* IrFrTeO<sub>6</sub> (Imma): r²SCAN electron effective mass 1.00 m_0